DFT results

Q: What does rev-vdW-DF2 give for HfCp(NMe2)3 adsorbed on bare Ru(0001) (molecular adsorption, coverage 0.99 nm⁻²)?
A: The shortest adsorbate–surface N–Ru distance is 2.21 Å.

Task: estimate the PBE0-D3(BJ)//ωB97X-D3(BJ) result for gaseous CHFCl2 (name: dichlorofluoromethane) (remark: not checked against measurements; not a one-electron transition, so may not be a spectrum's first strong band).
Answer: VDE of the anionic complex of weakly interacting fragments 3.84 eV

Task: estimate the r2SCAN+rVV10 result for scandium-doped wurtzite GaN (41.7% of cation sites) with dopants filling consecutive basal planes in turn (σ = 0, Ga₂₈Sc₂₀N₄₈ supercell) (remark: the same calculation in HSE06 missed its lab check).
Answer: calculated bandgap energy (counting any defect levels) 2.86 eV

Task: estimate the RPBE//rev-vdW-DF2 result for pentane-2,4-dionate on the Mo(111) surface (1.55 nm² cell, acac: acetylacetonate) (remark: not checked against measurements; lies above a mixture of thinner and denser layers in rev-vdW-DF2).
Answer: E_f/adsorbate (mean) at 1.3 per nm², gas references CH₄, H₂O and H₂ 4.93 eV

Q: What does r2SCAN-D4//ωB97X-D3(BJ) give for the gas-phase ion-pair formation e⁻ + ZnH(SiMe3) → ZnH⁻ + SiMe3⁺ + e⁻ (remark: not checked against measurements)?
A: The 0 K thermochemical limit for the reaction is 8.24 eV.

Task: estimate the r2SCAN with semicore states result for an O atom (bonded to 1 In and 2 Ga at 1.83 to 2.22 Å) in a-InGaO (In:Ga = 3:1) (pristine structure from quench run 1) (remark: such values missed their lab check; a learned potential made the glass).
Answer: ¹⁷O quadrupolar coupling constant C_Q 6.27 MHz

Task: estimate the DFT (PBEsol) result for Ti-doped polar orthorhombic ZrO₂ (Pca2₁) with Ti on 6.25% of cation sites ((111) film with ε_xx = ε_yy = +1% in the film plane, one Zr₃₀Ti₂O₆₄ SQS supercell, homogeneous reversal via space group Pbcm, O atoms traversing the cation planes) (remark: not checked against measurements).
Answer: ΔE_sw (switching barrier) 134.8 meV per formula unit, total energy change on polarization reversal with the dopant configuration frozen 2.2 meV per formula unit and switched charge density along c divided by two (P_s) 70.4 μC/cm2

Task: estimate the one-shot HSE06 on r2SCAN+rVV10 orbitals and geometries result for a free-standing (001) film of 3 cation layers cut from α-PbO2-type (Pbcn) TiO2 (indexed on a 4.5 × 5.5 × 4.9 Å cell, bare) (remark: this method missed its lab check; the k-mesh can miss a band edge).
Answer: average bulk-referenced IP of the two surfaces 8.16 eV